Computed values

At the r2SCAN level, AlSb:Mg (F-43m, N_Mg = 5.4×10²⁰ cm⁻³, 3.12% of Al sites) (periodic array of neutral dopants, at the undoped r2SCAN+rVV10 lattice) (remark: not checked against measurements) shows a difference in Fermi level depth in the valence band (with SOC minus without, undoped host, rigid bands, equal hole count) of 0.132 eV. According to rev-vdW-DF2, a bilayer of BiTeCl (Cl-Bi-Te from the bottom) on BiTeCl (Te-Bi-Cl from the bottom) in AbC AcB stacking (sites lettered from the bottom, anions in capitals) (remark: not checked against measurements; sensitive to the choice of valence shells) has a perpendicular distance between facing atomic planes of neighbouring layers of 2.672 Å. At the LAK on r2SCAN geometries level, an O atom (bonded to 1 In, 1 Ga and 2 Zn at 1.86 to 2.39 Å) in a-InGaZnO (In:Ga:Zn = 1:1:2) (defect-free, quenched sample 7) (remark: such values missed their lab check; a learned potential made the glass) shows a ¹⁷O quadrupolar coupling constant C_Q of 2.57 MHz. According to LAK on r2SCAN geometries, an O atom (bonded to 3 Ga; 3.53 Å from the defect) at interstitial H (charge -1; as H on metal; nearest metals Zn at 1.7 Å, Ga at 1.7 Å, Ga at 2.6 Å, Ga at 2.6 Å and Ga at 3.3 Å) in amorphous Ga-Zn-O with Ga:Zn = 5:1 (remark: such values missed their lab check; a learned potential made the glass; usually not the lowest form at this charge) has a ¹⁷O quadrupolar coupling constant C_Q of 4.12 MHz. According to DD-PBE0 on HSE06 geometries, F on O's site next to Hf on Zr's site in monoclinic ZrO2 (P21/c) (charge 0, spin 1/2, on the O site with 3 Zr at a mean 2.09 Å, about C1 symmetry, nucleus: Zr with 7 O at 2.04 to 2.28 Å, 3.37 Å from the atom with the most spin) (remark: not checked against measurements) has an e²qQ/h (⁹¹Zr) of -21.0 MHz. According to r2SCAN, a Ga atom (bonded to 4 O; 2.67 Å from the defect) at interstitial H (charge -1; as H on metal; nearest metals Ga at 1.5 Å, Ga at 2.6 Å, Ga at 2.7 Å, In at 2.8 Å and Ga at 3.1 Å) in amorphous In-Ga oxide (In:Ga = 1:5) (remark: such values missed their lab check; a learned potential made the glass; usually not the lowest form at this charge; includes a lasting rearrangement of the glass) has a ⁷¹Ga NMR quadrupolar coupling parameter C_Q of 19.7 MHz and a η_Q of 0.67. According to r2SCAN, vacancy-assisted Cr migration in tantalum hemicarbide (#164) (on Ta's site, paired with a vacancy of Ta, rich limits set by the pure elements or spontaneous vacancies, ignoring other compounds) (remark: this method missed its lab check; diffusion in real samples may be far faster) has a diffusion activation energy at the equilibrium vacancy concentration under Ta-rich conditions of 8.42 eV and a diffusion activation energy at the equilibrium vacancy concentration under C-rich conditions of 7.32 eV. At the rev-vdW-DF2 level, the band of the antisymmetric Hf-O stretch of OH bonded to Hf (mixed with the motion of the slab's own bonds; one mode per cell) at the reacting site before the step O-H* + O-Hf(OH)3* → (O)2Hf(OH)2* + H2O (earlier: HfCl4 binds at O-H and loses Cl as HCl, then H2O replaces the grafted group's Cl with OH, releasing HCl (three times)) on amorphous SiO2 with 4.1 OH per nm² (1.5 nm² cell) (remark: one small patch, and a learned potential made the glass) shows a mean bond distance of the stretching bonds of 1.937 Å.